First-principles data

crystal	symmetry	system	method	median group velocity of heat-carrying phonons along the direction of highest thermal conductivity [km/s]	median lifetime of heat-carrying phonons along the direction of highest thermal conductivity [ps]
YWN3	Cmcm	at 600 K	r2SCAN	2.7	6.5